First-principles data

compound & space group & case & method & result \\
\hline
Au2Ag8Zn & - & (001) film, about 12 Å thick, orientation given in the ordered crystal's axes, with cadmium in place of the outermost silver & HSE & theoretical electronic band gap 0.00 eV \\
tetragonal Ru2CoCuAl2 & P4/mmm, No. 123 & (101) face, film thickness 8.3 Å & optB86b-vdW & DOS near EF (about ±0.2 eV) 1.074 states/eV per atom \\
monoclinic Nb4Co3Ir & Pm, No. 6 & - & MACE-MPA-0 (machine-learned potential) & G_VRH 50.62 GPa; aggregate Young's modulus Y (VRH) 139.7 GPa; Γ-point frequency of the computational cell's topmost phonon branch 208.9 cm-1; Hill-averaged Poisson ratio 0.380; vL (polycrystal) 5.073 km s⁻¹; transverse sound velocity vt of the polycrystalline aggregate 2.232 km s⁻¹ \\
In3GaBNP4 & Cm & - & GGA-PBEsol & DOS near EF (about ±0.4 eV) 0.076 states/eV per atom; energy of mixing ΔE_mix (reference states: Ga4BNP4 and In4BNP4, both in space group Cm) 46.12 meV/atom \\
tetragonal Rb4Cl3Br & I4/mmm, No. 139 & Ba substitutional on Rb (next to 2 Br and 4 Cl), site fraction 1/16 & r2SCAN+D4 & substitutional energy 0.78 eV \\
trigonal V4Se7S & P3m1, No. 156 & - & PBEsol+DMFT & theoretical electronic band gap 0.00 eV \\
rhombohedral Ba4N2HBr & R-3m, No. 166 & neutral vacancy on the Ba sublattice (3-fold site), 32-atom cell, μi = μi(pure element) & r2SCAN+D3(BJ)-ATM & formation energy E_f 4.08 eV \\
orthorhombic Zr4Cu6AlGa & Fmm2, No. 42 & - & GGA-PBEsol & DOS near EF (about ±0.4 eV) 0.549 states/eV per atom; energy of mixing ΔE_mix (reference states: Zr2Cu3Ga and Zr2Cu3Al, both in space group Fmmm) 0.681 meV/atom \\